Relaxed structures from a DFT study of a regular Si-O bond near the interface of SiO2 on Si(001)

They can include metastable forms and reference structures, such as a clean host or a free molecule. Learned potentials proposed many of the starting structures, and made any amorphous part.

A reaction's end (ClH7O86Si166), relaxed in r2SCAN:
260
Lattice="12.1738 0 0 0 12.1738 0 -0.3008 0.1299 29.8115" pbc="T T T"
O 0.973 8.324 -0.001
O 5.976 6.068 0.099
Si 9.368 11.248 0.11
O 3.815 1.385 0.212
Si 2.468 8.949 0.4
Si 2.265 0.92 0.536
O 10.425 10.085 0.476
Si 4.487 5.551 0.637
Si 11.736 7.674 0.631
Si 7.122 10.565 0.625
Si 5.293 1.918 0.701
Si 11.913 3.908 0.728
Si 7.465 6.617 0.665
Si 9.566 3.281 0.891
O 9.888 0.3 1.015
Si 2.327 10.98 1.679
Si 3.524 7.34 1.822
Si 6.119 0.076 1.924
Si 1.12 2.432 1.944
Si 7.209 8.587 1.928
Si 10.914 9.429 1.921
Si 8.418 4.965 2.03
Si 12.108 5.865 1.981
Si 4.825 3.735 2.069
Si 9.668 1.393 2.218
Si 4.178 11.558 3.145
Si 5.331 8.009 3.239
Si 0.519 10.416 3.162
Si 2.922 3.139 3.313
Si 1.77 6.64 3.257
Si 9.044 9.092 3.328
Si 7.809 0.687 3.433
Si 11.587 1.782 3.448
Si 6.648 4.284 3.408
Si 10.252 5.554 3.383
Si 1.128 8.548 4.542
Si 3.549 1.219 4.56
Si 5.996 6.178 4.64
Si 4.755 9.802 4.628
Si 10.88 3.678 4.692
Si 2.368 4.916 4.721
Si 8.445 10.96 4.668
Si -0.045 12.109 4.721
Si 7.208 2.481 4.786
Si 9.655 7.342 4.758
Si 1.783 0.608 6.017
Si 5.334 1.834 6.019
Si 0.523 4.306 6.046
Si 4.205 5.528 6.038
Si 11.524 7.971 6.018
Si 2.932 9.155 5.972
Si 6.597 10.368 6.01
Si 10.264 11.556 6.045
Si 9.067 3.072 6.077
Si 7.803 6.736 6.058
Si 9.67 1.228 7.396
Si 1.144 2.454 7.367
Si 4.778 3.676 7.381
Si 8.43 4.902 7.412
Si -0.072 6.135 7.391
Si 3.568 7.353 7.378
Si 7.206 8.559 7.409
Si 10.88 9.755 7.418
Si 2.359 10.965 7.381
Si 5.986 12.194 7.377
Si 7.822 0.638 8.732
Si 11.495 1.856 8.742
Si 2.957 3.079 8.739
Si 10.27 5.522 8.748
Si 1.754 6.726 8.748
Si 4.172 11.573 8.748
Si 6.601 4.271 8.757
Si 5.389 7.939 8.767
Si 9.043 9.145 8.772
Si 0.531 10.393 8.758
Si -0.076 0.053 10.117
Si 3.561 1.246 10.092
Si 7.231 2.457 10.113
Si 10.896 3.692 10.105
Si 2.372 4.898 10.113
Si 5.987 6.093 10.132
Si 9.636 7.305 10.135
Si 1.123 8.548 10.094
Si 4.785 9.766 10.118
Si 8.434 10.998 10.101
Si 5.389 1.846 11.448
Si 2.947 9.138 11.445
Si 1.744 0.662 11.483
Si 9.061 3.1 11.464
Si 0.565 4.276 11.473
Si 4.17 5.494 11.521
Si 7.814 6.679 11.509
Si 11.477 7.926 11.459
Si 6.609 10.398 11.464
Si 10.257 11.627 11.457
Si 9.679 1.298 12.825
Si -0.036 6.101 12.81
Si 7.185 8.55 12.79
Si 10.829 9.767 12.769
Si 2.332 10.963 12.77
Si 5.994 12.226 12.833
Si 1.183 2.483 12.896
Si 4.805 3.638 12.854
Si 8.442 4.86 12.915
Si 3.534 7.347 12.855
Si 8.986 9.201 14.122
Si 0.497 10.328 14.09
Si 4.138 11.555 14.138
Si 7.828 0.752 14.166
Si 11.494 1.903 14.22
Si 10.352 5.5 14.184
Si 1.738 6.692 14.248
Si 5.372 7.982 14.172
Si 3.046 3.013 14.292
Si 6.579 4.227 14.282
Si 9.703 7.386 15.426
Si 8.362 11.069 15.443
Si -0.101 12.152 15.426
Si 5.972 6.163 15.494
Si 3.588 1.105 15.635
Si 10.925 3.713 15.65
Si 2.504 4.893 15.609
Si 1.06 8.545 15.551
Si 4.769 9.785 15.559
Si 7.156 2.4 15.756
Si 7.931 6.596 16.664
Si 10.277 11.43 16.725
Si 1.773 0.108 16.817
Si 11.248 8.441 16.845
Si 2.827 9.355 16.834
Si 6.434 10.936 16.787
Si 8.893 3.564 16.907
Si 0.686 4.328 16.942
Si 5.541 1.063 17.002
Si 4.302 5.582 17.023
O 8.295 5.075 17.153
O 10.72 9.931 17.224
O 2.319 10.825 17.336
O 0.396 5.788 17.615
H 4.79 4.352 17.718
H 10.043 0.116 17.915
O 7.83 7.636 17.917
O 1.258 0.779 18.207
O 1.049 3.367 18.215
O 3.051 8.422 18.174
O 6.875 10.169 18.184
O 9.246 3.124 18.447
O 11.349 7.856 18.39
Si 4.125 7.298 18.673
Si 7.009 8.685 18.827
Si 11.725 6.353 18.865
O 10.377 5.497 19.028
O 5.517 8.088 18.979
Si 1.585 2.099 19.063
Si 4.63 1.378 19.207
O 3.197 2.183 19.255
H 11.515 9.243 19.542
Si 9.67 4.17 19.622
O 4.404 12.044 19.812
O 3.711 6.652 20.112
O 5.629 2.189 20.196
O 0.447 6.398 20.186
O 7.828 8.83 20.21
Cl 11.818 10.232 20.334
O 0.783 1.983 20.465
O 10.771 3.443 20.518
O 8.394 4.653 20.456
H 2.206 11.031 20.539
O 6.055 5.729 20.819
Si 3.519 11.418 21.041
O 8.004 1.505 21.072
O 8.672 11.172 21.144
O 10.577 0.897 21.156
Si 11.534 2.212 21.202
Si 4.67 6.357 21.393
Si 6.556 2.057 21.517
Si 7.258 4.944 21.547
H 1.641 8.828 21.535
Si 8.118 9.707 21.541
Si 9.094 0.462 21.657
Si 0.541 6.908 21.716
O 4.226 10.125 21.698
O 1.735 7.969 21.957
O 11.266 7.516 22.087
O 3.357 0.377 22.188
O 6.73 3.533 22.152
O 5.042 7.704 22.195
O 3.991 5.246 22.35
O 6.729 9.798 22.349
O 9.215 9.037 22.498
O 5.872 1.078 22.625
O 0.843 5.616 22.632
Si 5.233 9.251 22.6
O 11.777 2.662 22.737
O 7.773 5.857 22.781
Si 4.349 1.141 23.206
O 3.917 2.689 23.181
O 9.979 4.601 23.22
Si 10.377 8.214 23.229
O 9.007 0.556 23.273
Si 3.89 4.233 23.603
Si 10.998 3.524 23.866
Si 8.944 5.66 23.88
Si 1.1 5.283 24.188
O 9.693 7.062 24.152
O 11.301 9.131 24.203
O 4.969 9.423 24.198
O 2.475 4.476 24.337
O 11.288 0.245 24.452
Si 9.839 0.946 24.593
O 4.252 0.441 24.671
O 5.063 4.509 24.694
O 10.09 2.534 24.759
O -0.084 4.322 24.752
O 1.697 12.001 24.939
O 1.147 6.661 25.014
O 4.806 7.047 25.142
O 8.377 5.092 25.273
Si 5.433 8.503 25.453
O 7.061 8.491 25.595
Si 0.221 12.16 25.589
Si 3.087 12.272 25.744
Si 11.187 9.371 25.813
O 9.062 0.452 25.898
Si 4.954 5.617 25.871
O 9.593 9.431 26.073
O -0.235 10.745 26.274
Si 1.122 7.368 26.465
O 2.266 8.513 26.495
O 0.316 1.313 26.556
O 11.868 8.13 26.621
Si 8.081 9.259 26.603
O 2.912 1.39 26.717
O 3.301 10.999 26.711
Si 7.748 5.064 26.752
O 3.686 5.247 26.781
O 6.286 5.749 26.767
O 7.461 10.745 26.809
O 4.822 8.975 26.882
O 7.449 3.542 27.188
Si 3.323 9.476 27.247
Si 8.278 12.09 27.181
Si 1.561 1.921 27.448
O 1.753 3.542 27.612
O 1.382 6.199 27.577
O 7.263 1.022 27.761
Si 2.476 5.001 27.811
O 8.741 5.858 27.763
O 8.186 8.461 28.003
Si 7.281 2.504 28.405
O 9.328 11.727 28.357
Si 8.744 7.145 28.784
O 3.017 9.387 28.837
O 1.276 1.202 28.875
H -0.16 4.278 29.131
O 5.89 2.606 29.244
H 6.035 10.479 29.193
O 8.561 2.784 29.347
O 3.148 5.154 29.281
O 10.273 7.416 29.32

A reaction's end (ClH7O86Si166), relaxed in r2SCAN:
260
Lattice="12.1738 0 0 0 12.1738 0 -0.3008 0.1299 29.8115" pbc="T T T"
O 5.987 6.068 0.1
Si 9.367 11.246 0.125
O 3.82 1.39 0.213
Si 2.471 8.945 0.401
Si 2.27 0.924 0.542
O 10.429 10.085 0.48
Si 4.498 5.55 0.636
Si 11.734 7.675 0.624
Si 7.123 10.565 0.637
Si 5.296 1.923 0.706
Si 11.919 3.907 0.73
Si 7.473 6.615 0.672
Si 9.572 3.283 0.894
O 9.893 0.301 1.021
Si 2.335 10.98 1.678
Si 3.53 7.338 1.821
Si 6.124 0.081 1.929
Si 7.215 8.586 1.934
Si 10.92 9.427 1.925
Si 1.127 2.435 1.951
Si 8.426 4.965 2.036
Si 12.112 5.869 1.977
Si 4.831 3.739 2.075
Si 9.674 1.396 2.223
Si 4.183 11.561 3.148
Si 5.336 8.009 3.24
Si 0.527 10.417 3.162
Si 2.929 3.143 3.317
Si 1.775 6.642 3.256
Si 9.052 9.096 3.332
Si 7.815 0.693 3.436
Si 6.655 4.287 3.412
Si 10.26 5.559 3.384
Si 11.594 1.786 3.452
Si 1.139 8.552 4.541
Si 3.557 1.222 4.564
Si 6.005 6.183 4.644
Si 4.764 9.805 4.63
Si 10.888 3.685 4.693
Si 2.375 4.921 4.721
Si 8.455 10.966 4.67
Si -0.036 12.112 4.722
Si 7.216 2.486 4.791
Si 9.666 7.347 4.759
Si 1.791 0.611 6.019
Si 5.343 1.839 6.022
Si 0.532 4.312 6.045
Si 4.213 5.533 6.039
Si 11.536 7.977 6.017
Si 2.942 9.159 5.975
Si 6.607 10.374 6.011
Si 10.274 11.563 6.048
Si 9.077 3.08 6.079
Si 7.814 6.743 6.059
Si 9.682 1.238 7.399
Si 1.153 2.46 7.364
Si 4.789 3.682 7.383
Si 8.443 4.912 7.412
Si -0.059 6.142 7.389
Si 3.579 7.356 7.38
Si 7.22 8.568 7.409
Si 10.894 9.762 7.417
Si 2.37 10.97 7.384
Si 5.998 12.2 7.381
Si 7.835 0.648 8.734
Si 11.508 1.865 8.745
Si 2.964 3.086 8.735
Si 10.286 5.529 8.746
Si 6.614 4.284 8.757
Si 1.763 6.731 8.75
Si 5.402 7.947 8.764
Si 9.059 9.152 8.771
Si 0.544 10.398 8.762
Si 4.185 11.58 8.751
Si -0.062 0.061 10.118
Si 3.568 1.258 10.089
Si 7.249 2.473 10.112
Si 10.915 3.703 10.107
Si 2.38 4.902 10.112
Si 6.003 6.107 10.132
Si 9.657 7.311 10.131
Si 1.136 8.553 10.099
Si 4.798 9.77 10.117
Si 8.455 11.007 10.098
Si 5.395 1.877 11.434
Si 2.961 9.149 11.449
Si 1.755 0.669 11.486
Si 9.084 3.108 11.467
Si 0.581 4.28 11.485
Si 4.176 5.518 11.511
Si 7.839 6.684 11.503
Si 11.493 7.926 11.465
Si 6.63 10.4 11.452
Si 10.277 11.632 11.462
Si 6.001 0.07 12.786
Si 9.702 1.306 12.83
Si 4.81 3.674 12.844
Si -0.019 6.104 12.826
Si 7.23 8.557 12.781
Si 10.845 9.768 12.773
Si 2.342 10.972 12.776
Si 1.189 2.481 12.909
Si 8.473 4.87 12.917
Si 3.543 7.361 12.861
Si 7.817 0.763 14.121
Si 5.41 7.99 14.14
Si 9.024 9.186 14.14
Si 0.51 10.32 14.103
Si 4.165 11.59 14.105
Si 10.373 5.515 14.206
Si 11.514 1.877 14.255
Si 3.052 3.055 14.286
Si 6.593 4.249 14.265
Si 1.739 6.737 14.274
Si 8.372 11.097 15.396
Si 6.021 6.195 15.489
Si 9.866 7.436 15.468
Si 4.824 9.812 15.487
Si -0.084 12.111 15.47
Si 3.623 1.15 15.598
Si 2.501 4.932 15.621
Si 1.101 8.592 15.617
Si 7.134 2.392 15.712
Si 10.942 3.702 15.667
Si 8.041 6.576 16.596
Si 10.233 11.447 16.74
Si 1.84 0.15 16.785
Si 2.937 9.421 16.812
Si 6.475 10.909 16.763
Si 8.873 3.506 16.864
Si 5.55 1.043 17.006
Si 0.676 4.391 16.972
Si 4.345 5.562 16.988
O 8.332 5.042 17.101
Si 11.385 8.6 17.103
O 10.419 9.9 17.267
O 2.553 10.941 17.29
O 0.288 5.865 17.63
H 4.829 4.321 17.667
H 10.01 0.177 17.901
O 8.071 7.561 17.958
O 3.327 8.5 18.115
O 6.93 10.062 18.123
O 1.297 0.852 18.154
O 1.063 3.46 18.272
O 9.066 2.963 18.409
H 9.689 7.514 18.38
O 10.69 7.577 18.443
Si 4.242 7.265 18.622
Si 7.136 8.609 18.805
Cl 0.536 9.294 18.823
Si 11.535 6.188 18.902
O 10.323 5.179 18.999
O 5.708 7.897 18.957
Si 1.6 2.143 19.059
Si 4.623 1.362 19.218
O 3.212 2.218 19.281
Si 9.532 3.924 19.626
O 4.34 12.038 19.824
O 3.737 6.666 20.055
O 5.666 2.124 20.204
O 0.248 6.331 20.201
O 7.944 8.775 20.194
O 0.771 1.96 20.445
O 8.311 4.537 20.45
O 10.609 3.193 20.53
H 2.114 11.054 20.557
O 6.02 5.667 20.847
Si 3.447 11.404 21.044
O 8.04 1.47 21.135
H 1.86 8.553 21.061
O 8.679 11.125 21.123
Si 11.535 2.093 21.224
O 10.637 0.734 21.252
Si 4.634 6.33 21.37
Si 6.565 2 21.545
Si 8.106 9.673 21.534
Si 7.216 4.878 21.571
Si 9.111 0.386 21.698
Si 0.467 6.943 21.683
O 4.138 10.079 21.666
O 1.739 7.925 21.781
O 11.253 7.677 22.053
O 3.325 0.343 22.216
O 6.703 3.475 22.2
O 4.997 7.671 22.186
O 6.66 9.777 22.222
O 3.909 5.221 22.297
O 5.852 1.025 22.636
O 9.138 9.051 22.593
Si 5.179 9.229 22.553
O 11.799 2.641 22.724
O 0.725 5.689 22.663
O 7.773 5.821 22.765
Si 4.328 1.118 23.213
O 3.896 2.668 23.168
O 9.972 4.567 23.176
O 8.987 0.444 23.312
Si 10.353 8.243 23.257
Si 3.834 4.219 23.564
Si 10.986 3.494 23.838
Si 8.953 5.63 23.857
O 9.725 7.021 24.123
Si 1.043 5.292 24.192
O 11.278 9.141 24.243
O 4.977 9.426 24.159
O 2.412 4.464 24.282
O 11.286 0.233 24.473
Si 9.826 0.909 24.605
O 5.01 4.525 24.643
O 4.24 0.439 24.688
O 10.055 2.504 24.705
O -0.128 4.31 24.747
O 1.127 6.647 25.049
O 1.687 11.995 24.965
O 4.796 7.059 25.116
O 8.393 5.072 25.258
Si 5.428 8.513 25.426
O 7.055 8.502 25.585
Si 0.213 12.16 25.616
Si 4.931 5.622 25.832
Si 3.077 12.276 25.764
O 9.064 0.455 25.929
Si 11.174 9.378 25.854
O 9.58 9.429 26.107
O -0.248 10.752 26.314
Si 1.113 7.372 26.491
O 2.256 8.519 26.495
O 0.307 1.323 26.569
Si 8.059 9.263 26.616
O 2.905 1.4 26.727
Si 7.742 5.06 26.731
O 3.663 5.258 26.747
O 6.273 5.731 26.714
O 11.86 8.134 26.652
O 3.292 11.007 26.736
O 7.444 10.75 26.817
O 4.814 8.987 26.853
O 7.45 3.543 27.187
Si 3.32 9.477 27.248
Si 8.266 12.089 27.202
Si 1.555 1.932 27.458
O 1.748 3.553 27.612
O 1.385 6.212 27.609
O 8.721 5.872 27.743
O 7.255 1.026 27.777
Si 2.479 5.008 27.81
O 8.152 8.461 28.014
Si 7.281 2.512 28.411
O 9.317 11.719 28.37
Si 8.736 7.146 28.782
O 3.028 9.369 28.838
O 1.274 1.213 28.885
H -0.156 4.274 29.132
H 6.041 10.482 29.201
O 5.892 2.621 29.25
O 8.565 2.792 29.348
O 3.178 5.148 29.266
O 10.268 7.422 29.31
O 0.673 8.457 29.807

A reaction's end (ClH7O86Si166), relaxed in r2SCAN:
260
Lattice="12.1738 0 0 0 12.1738 0 -0.3008 0.1299 29.8115" pbc="T T T"
O 0.965 8.336 0.003
O 5.975 6.071 0.106
Si 9.353 11.252 0.119
O 3.822 1.4 0.203
Si 2.459 8.958 0.409
Si 2.274 0.929 0.535
O 10.418 10.097 0.482
Si 4.487 5.557 0.644
Si 11.724 7.689 0.632
Si 7.111 10.565 0.631
Si 5.301 1.941 0.683
Si 11.91 3.913 0.726
Si 7.461 6.612 0.684
Si 9.564 3.29 0.895
O 9.872 0.31 1.015
Si 2.326 10.99 1.682
Si 3.517 7.345 1.823
Si 6.116 0.091 1.913
Si 1.119 2.437 1.941
Si 7.202 8.589 1.934
Si 10.908 9.439 1.927
Si 8.413 4.963 2.042
Si 12.099 5.874 1.975
Si 4.823 3.74 2.071
Si 9.661 1.4 2.22
Si 4.178 11.567 3.141
Si 5.323 8.01 3.241
Si 0.516 10.423 3.162
Si 2.919 3.141 3.311
Si 1.762 6.643 3.254
Si 9.038 9.095 3.33
Si 7.803 0.692 3.431
Si 11.585 1.784 3.443
Si 6.642 4.283 3.414
Si 10.249 5.556 3.385
Si 1.122 8.551 4.538
Si 3.542 1.22 4.559
Si 5.988 6.179 4.641
Si 4.749 9.807 4.625
Si 10.876 3.678 4.688
Si 2.36 4.918 4.717
Si 8.437 10.963 4.666
Si 12.123 12.111 4.719
Si 7.199 2.479 4.789
Si 9.648 7.343 4.757
Si 1.776 0.607 6.013
Si 5.325 1.831 6.019
Si 0.518 4.303 6.042
Si 4.196 5.526 6.035
Si 11.519 7.97 6.013
Si 2.926 9.155 5.967
Si 6.59 10.367 6.008
Si 10.257 11.555 6.04
Si 9.062 3.07 6.072
Si 7.797 6.735 6.056
Si 9.663 1.225 7.39
Si 1.137 2.45 7.363
Si 4.768 3.672 7.378
Si 8.423 4.899 7.406
Si 12.094 6.132 7.383
Si 3.559 7.351 7.373
Si 7.198 8.558 7.405
Si 10.872 9.753 7.412
Si 2.35 10.962 7.376
Si 5.976 12.19 7.376
Si 7.816 0.631 8.725
Si 11.486 1.85 8.735
Si 2.948 3.071 8.736
Si 10.263 5.518 8.739
Si 1.744 6.719 8.741
Si 4.162 11.568 8.744
Si 6.594 4.264 8.75
Si 5.38 7.934 8.761
Si 9.036 9.142 8.766
Si 0.523 10.386 8.752
Si -0.088 0.044 10.107
Si 3.551 1.239 10.09
Si 7.226 2.448 10.103
Si 10.887 3.686 10.094
Si 2.356 4.889 10.106
Si 5.978 6.085 10.122
Si 9.628 7.299 10.126
Si 1.114 8.539 10.087
Si 4.771 9.758 10.111
Si 8.425 10.993 10.096
Si 5.388 1.834 11.438
Si 2.937 9.124 11.439
Si 1.728 0.65 11.473
Si 9.055 3.092 11.453
Si 0.55 4.263 11.467
Si 4.158 5.484 11.505
Si 7.806 6.67 11.496
Si 11.469 7.916 11.451
Si 6.596 10.389 11.452
Si 10.249 11.619 11.453
Si 9.678 1.295 12.818
Si 4.798 3.63 12.833
Si -0.052 6.088 12.803
Si 3.524 7.328 12.847
Si 7.17 8.538 12.773
Si 10.817 9.754 12.761
Si 2.31 10.949 12.757
Si 5.985 12.211 12.825
Si 1.162 2.466 12.889
Si 8.435 4.851 12.901
Si 7.828 0.742 14.149
Si 8.967 9.185 14.104
Si 0.482 10.31 14.087
Si 4.117 11.536 14.117
Si 11.48 1.896 14.236
Si 10.336 5.492 14.181
Si 1.728 6.666 14.236
Si 5.366 7.96 14.161
Si 3.041 2.984 14.257
Si 6.567 4.23 14.261
Si 9.672 7.377 15.416
Si 8.364 11.055 15.423
Si -0.122 12.128 15.437
Si 5.983 6.158 15.502
Si 1.034 8.513 15.536
Si 4.745 9.763 15.531
Si 3.564 1.083 15.613
Si 2.507 4.851 15.573
Si 7.132 2.399 15.716
Si 10.915 3.722 15.664
Si 7.927 6.599 16.711
Si 6.407 10.945 16.721
Si 10.269 11.373 16.742
Si 11.228 8.393 16.843
Si 2.805 9.312 16.806
Si 1.764 12.244 16.813
Si 8.854 3.549 16.881
Si 0.718 4.292 16.939
Si 5.52 1.053 16.96
Si 4.298 5.534 16.992
O 8.277 5.067 17.204
O 10.723 9.884 17.271
O 2.312 10.783 17.313
O 0.596 5.759 17.649
H 4.796 4.317 17.702
O 7.83 7.687 17.941
H 10.023 12.237 17.927
O 3.013 8.362 18.141
O 6.842 10.211 18.13
O 1.283 0.706 18.233
O 1.043 3.282 18.185
O 11.289 7.69 18.319
O 9.154 2.967 18.39
Si 4.125 7.267 18.613
O 10.567 5.113 18.772
Si 11.746 6.221 18.814
Si 6.957 8.748 18.805
O 5.484 8.105 18.886
Si 1.602 2.046 19.059
Si 4.622 1.317 19.176
O 3.214 2.166 19.241
Si 9.695 3.98 19.54
O 4.34 11.991 19.772
O 3.771 6.675 20.111
O 5.667 2.086 20.15
O 0.327 6.332 20.218
H 10.016 8.112 20.185
O 7.613 9.012 20.251
O 8.444 4.528 20.402
O 0.82 1.929 20.475
O 10.733 3.267 20.506
Cl 9.459 7.007 20.515
H 2.18 10.936 20.595
O 6.153 5.747 20.748
H 2.558 7.726 20.97
Si 3.501 11.369 21.039
O 8.06 1.551 21.11
O 10.637 0.786 21.222
Si 11.575 2.12 21.226
O 8.617 11.224 21.154
Si 4.782 6.353 21.366
Si 6.565 2.026 21.493
Si 7.31 4.888 21.486
O 1.902 7.949 21.643
Si 8.075 9.775 21.603
Si 9.115 0.474 21.698
Si 0.614 6.982 21.67
O 4.308 10.126 21.686
O 6.679 3.524 22.086
O 3.357 0.355 22.167
O 5.117 7.704 22.178
O 11.576 7.903 22.179
O 4.097 5.23 22.298
O 9.29 9.159 22.469
O 6.77 9.803 22.538
O 5.869 1.069 22.613
O 0.782 5.7 22.645
Si 5.254 9.25 22.641
O 11.822 2.631 22.741
O 7.811 5.772 22.748
Si 4.339 1.133 23.184
O 3.902 2.684 23.16
O 10.041 4.585 23.206
Si 10.453 8.344 23.233
O 9.011 0.565 23.31
Si 3.924 4.236 23.565
Si 9.011 5.669 23.829
Si 11.052 3.51 23.865
O 9.771 7.083 24.002
Si 1.108 5.33 24.174
O 4.907 9.39 24.225
O 2.512 4.563 24.264
O 11.244 9.252 24.315
O 11.284 0.223 24.5
Si 9.85 0.953 24.626
O 4.229 0.444 24.654
O -0.027 4.314 24.742
O 5.083 4.486 24.677
O 10.132 2.538 24.769
O 1.138 6.691 25.03
O 1.681 11.965 24.994
O 4.804 7.022 25.144
O 8.457 5.169 25.259
Si 5.413 8.482 25.474
O 7.043 8.502 25.615
Si 0.21 12.158 25.647
Si 3.088 12.272 25.754
O 9.049 0.476 25.921
Si 4.97 5.588 25.86
Si 11.159 9.409 25.924
O 9.569 9.419 26.199
O -0.266 10.782 26.397
Si 1.123 7.394 26.483
O 2.253 8.552 26.498
O 0.315 1.342 26.566
O 2.914 1.4 26.714
Si 7.792 5.085 26.724
O 6.313 5.732 26.735
O 11.867 8.144 26.671
Si 8.033 9.27 26.655
O 3.351 11.013 26.729
O 3.71 5.21 26.778
O 7.427 10.765 26.823
O 4.811 8.943 26.909
O 7.509 3.555 27.159
Si 8.255 12.105 27.195
Si 3.325 9.489 27.262
Si 1.567 1.935 27.452
O 1.756 3.554 27.619
O 1.416 6.218 27.58
O 7.246 1.047 27.767
Si 2.493 5.005 27.811
O 8.749 5.891 27.76
O 8.095 8.468 28.058
Si 7.289 2.537 28.391
O 9.303 11.732 28.366
Si 8.724 7.159 28.802
O 3.01 9.4 28.849
O 1.284 1.206 28.875
H -0.167 4.281 29.127
O 5.893 2.653 29.227
H 6.025 10.481 29.199
O 8.56 2.802 29.347
O 3.16 5.158 29.281
O 10.255 7.453 29.32
